Computed values

crystal, symmetry, case, functional, magnetic moment per atom [μB per atom]
Co1 Ir3, P-6m2, -, optB88-vdW, 0.44
Ba2 F6 Ni1, P-3m1, "(10-10) facet, d_slab = 9.9 Å", r2SCAN, 0.22
ZrNb2CrC4, R3m, "(11-20) surface, 4.7 Å film", PBEsol, 0.04
Cr3 Cs1 Rb2 Se6, Cm, -, r2SCAN, 0.75
Te6 V2 Zr1, C2/m, -, r2SCAN, 0.35
Fe2 Rh1 Zr3, -, "(110) film, ≈9-Å-thick layer, film plane {110} in the underlying cubic frame", HSE12, 0.35
HoOF, R-3m, "(0001) surface, 18.8 Å film", PBEsol, 1.33
O8 Ru1 Ta1 Ti1 V1, Imm2, -, PBEsol, 0.01
F6 Na1 Rh1, Fm-3m, "(001) facet, d_slab = 12.5 Å", r2SCAN, 0.25
Co1 V1, Pm-3m, "(110) facet, d_slab = 6.1 Å", PBEsol, 0.36
Co2 Ge1 Ru1 Si2, P4mm, -, HISS, 0.33
C1 Fe1 Ge2 Mn1 Sc2, Cm, -, BLYP, 0.15